Simulation summary

formula, space group, case, method, surface energy [J/m2]
Sn₄Cu₃Au, No. 12, "(0 1 0) surface plane, 10.7 Å film", r²SCAN, 0.8